Computed values

| compound | system | theory | remark | result |
|---|---|---|---|---|
| surface reaction CHCHCCH(ads) + O(ads) → CHCHCC(ads) + OH(ads) on Ru(10-15) | - | harmonic transition-state theory on r²SCAN+rVV10//rev-vdW-DF2 | the same calculation in rev-vdW-DF2 missed its lab check on barriers | log10 of the forward rate constant in s⁻¹ at 200 °C, per site at unit coverages -1.1; log10 of the forward rate constant in s⁻¹ at 300 °C, per site at unit coverages 1.4; log10 of the forward rate constant in s⁻¹ at 400 °C, per site at unit coverages 3.2; log10 of the reverse rate coefficient in s⁻¹ per surface site at 300 °C, for unit coverages of the reacting species 2.2 |
| decomposition of surface-bound MoOCl$_{4}$ to surface-bound MoOCl$_{3}$ and chlorine adatom on Mo(110) | - | harmonic transition-state theory on rev-vdW-DF2 | this method missed its lab check on barriers; the saddle has no imaginary mode on a rigid slab; it probably has a faster way to split; the saddle is mainly another motion than the bond's breaking | 200 °C forward rate constant, log10(k/s⁻¹) 12.2; 300 °C forward rate constant, log10(k/s⁻¹) 12.2; 400 °C forward rate constant, log10(k/s⁻¹) 12.2; log10 of the reverse rate coefficient in s⁻¹ per surface site at 300 °C, for unit coverages of the reacting species 3.3; log10 of the reactive sticking coefficient at 300 °C 0.0 |
| RhCl(PF₃)₂* → RhCl(PF₃)* + PF₃* on Rh(111) precovered with 2.5 Cl atoms/nm² | 1.57 nm² cell | harmonic transition-state theory on optB88-vdW//rev-vdW-DF2 | the same calculation in rev-vdW-DF2 missed its lab check on clean surfaces' barriers; it may split as it lands; no saddle, as the path falls straight to the products; may be too fast, as any rise to the separated fragments isn't counted | 200 °C forward rate constant, log10(k/s⁻¹) 12.3; 300 °C forward rate constant, log10(k/s⁻¹) 12.3; 400 °C forward rate constant, log10(k/s⁻¹) 12.3 |